[r²SCAN+rVV10 (on a learned potential's structures, which DFT didn't relax again where its forces were small, with any size correction from that potential's own relaxations)] Cs2GeF6 [Fm-3m], ion: F, by: vacancy, directions: 1: fluorine vacancy migration energy = 2.09 eV